DFT results

monoclinic Mo2Zn3O9 (#11) was studied in r2SCAN+rVV10, where its computed maximum gap around the Fermi energy equals 3.261 eV and its computed ε(lowest unoccupied) − ε(highest occupied) equals 3.261 eV.
monoclinic RhTi2Si2 (#12) was studied in vdW-DF2, where its density of electronic states g(E) within roughly 0.2 eV on either side of the Fermi level equals 0.765 states/eV per atom.
Within DFT-r2SCAN, hexagonal Au2ScMgSi2 (#187) is found to have an atomic volume of 17.5 Å3/atom.
orthorhombic In6AsSb5 (#38) was studied in DFT-PBEsol, where its atomic volume equals 26.4 Å3/atom.
Within DFT-r2SCAN, orthorhombic Ga3Mn2Ti (100) (#65) (7.6 Å film) (remark: doubtful) is found to have a density of electronic states g(E) within roughly 0.2 eV on either side of the Fermi level of 0.599 states/eV per atom, a spin polarization around the Fermi energy of -20.17 % and a largest on-site spin moment of 4.070 μB.
Within DFT-r2SCAN, AgBiF4 (P4/mmm) is found to have an atomic volume of 15.2 Å3/atom.
The (10-10) surface of SrAu6Si (R-3m) (5.8 Å film) was studied in r2SCAN+rVV10 (remark: doubtful: it includes the strain energy of another functional's geometry), where its surface formation energy equals 0.97 J/m^2.
Within DFT-HSE06, Sn2Mg2S3Te (P4mm) is found to have a computed E_gap of 0.00 eV.